DD-PBE0 run on F interstitial in low-density amorphous InGaZnO₄ (5.53 g/cm³) (remark: a learned potential made the glass; not checked against measurements; a lower hop is often missed; one hop doesn't show how mobile it is) finished: std. dev. over sites of the minimum single-hop F migration energy, charge state -1 = 0.47 eV